Computed values

We ran DFT (r2SCAN) on tetragonal Ga₆AuLa (space group P4/mmm) and found that its lattice constant a is 4.519 Å, its lattice constant c is 7.710 Å, its density is 7.955 g/cm³, its mean distance to the nearest neighbour is 2.655 Å, its shortest distance from Au to its first shell of neighbours is 2.639 Å and its longest distance from Au to its first shell of neighbours is 2.639 Å.
When SrCaTi2N4 (space group P4mm) is calculated with PET-OMAD-S (machine-learned potential) (remark: without LO-TO splitting), the highest zone-center phonon is 809 cm-1.